* Al5AsP2Sb2 (space group P1): MACE-MPA-0 (machine-learned potential) ΔHf -0.4 eV per atom
* copper indium diselenide (space group No. 156), neutral selenium vacancy (V_Se) (next to 1 Cu and 3 In), pure-element reservoirs, 36-atom supercell: PET-OMat-S (machine-learned potential) ΔEf 1.6 eV
* NaLi₃Nb₄O₁₂ (space group No. 146): PBEsol electron effective mass 1.33 m₀
* Hf₂Ta₃NbC₆ (space group No. 6), oxygen atom occupying a carbon lattice site (O_C) (site 2 of 6), 1/12 substitution: r2SCAN mean density of states in a window of roughly ±0.4 eV centred on EF 0.238 states/eV per atom
* Al2In3GaN6 (space group Cm): PBEsol theoretical density 5.917 g cm⁻³, average nearest-neighbor distance 1.967 angstrom, a-axis length 5.774 angstrom, b lattice parameter 9.981 angstrom, lattice constant c 5.378 angstrom, conventional unit cell angle β 90.06 deg
* Hf₄CN(100) surface (space group No. 65), 15.0 Å slab: PBEsol surface energy σ 2.6 J/m^2
* GeBi₂Sb₂Te₇ (space group No. 156): rVV10 a-axis length 4.418 angstrom, lattice constant c 24.10 angstrom
* Zn₃SSe₂(112̄0) surface (space group No. 156), 8.0 Å slab: PBE CBM depth below vacuum 3.8 eV